crystal	symmetry	theory	remark	result
Pb2HgS3	P3m1	MACE-MPA-0 (machine-learned potential)	without LO-TO splitting	highest Γ-point phonon frequency 243 cm⁻¹
ordered KTa0.5Nb0.5O3	P-31c	PW91	-	directional harmonic mean hole mass ⟨1/mh*⟩⁻¹ 1.732 m₀